Simulation summary

According to PW91, a sheet of MnBi2S2Te2 has a magnetic moment per atom of 0.71 μB per atom.

At the DFT (LDA) level, Sr3HfMn2O9 (P4/mmm) (remark: not the ground state) shows a magnetic moment per atom of 0.40 μB per atom.

According to DFT-PBE, a sheet of VSeTe (+3% uniaxial strain in its plane, at right angles to a shortest lattice vector, other dimensions held) has a magnetic moment per atom of 0.31 μB per atom.

At the DFT-PBE level, Sc6Mn16Pd7 (Fm-3m) shows a magnetic moment per atom of 1.80 μB per atom.

According to PBE+U, PtCr2O4 (Imma) has a magnetic moment per atom of 0.96 μB per atom.

According to DFT-r2SCAN, V2Sn2S7Se (P3m1) has a magnetic moment per atom of 0.18 μB per atom.

According to optB88-vdW, Sr2ZrRuO6 (I4/m) (+2.4% uniaxial strain along [001], other dimensions held) has a magnetic moment per atom of 0.20 μB per atom.

At the revPBE level, a two-dimensional (2D) nanosheet of VCrI6 shows a magnetic moment per atom of 0.62 μB per atom.